the gas-phase protolysis Ga(CH3)3 + (CH3)3CNH2 → Ga((CH3)3CNH)(CH3)2 + CH4 by ωB97X-D3(BJ) → Ga–C bond distance (reacting bond, first reactant) 1.97 Å, Mayer bond index for the Ga-C bond that reacts in the first reactant 1.03, Hirshfeld atomic charge on gallium in reactant 1 0.52 e, length of the reacting H–N bond in the second reactant 1.02 Å, second-reactant Mayer bond order for the H–N bond that undergoes reaction 0.99
gas-phase protolysis transition state [Ga(CH3)3···CH3C(O)OH]‡ leading to Ga(CH3C(O)O)(CH3)2 + CH4, singlet pathway by ωB97X-D3(BJ) → breaking gallium–carbon bond distance 2.17 Å, MBO(Ga–C) for the breaking bond 0.59, breaking hydrogen–oxygen bond distance 1.22 Å, MBO(H–O) for the breaking bond 0.47, interatomic distance R(Ga-O) of the incipient bond 2.00 Å, Mayer bond order of the incipient Ga···O bond 0.51
homogeneous gas reaction in which GaH2(C2H5) and AlH3 swap ligands to yield GaH3 and AlH2(C2H5) by ωB97X-D3(BJ) → Ga–C bond distance (reacting bond, first reactant) 1.97 Å, Mayer bond index for the Ga-C bond that reacts in the first reactant 1.01, Hirshfeld atomic charge on gallium in reactant 1 0.42 e, length of the reacting Al–H bond in the second reactant 1.59 Å, second-reactant Mayer bond order for the Al–H bond that undergoes reaction 0.95, Hirshfeld charge on Al in the second reactant 0.49 e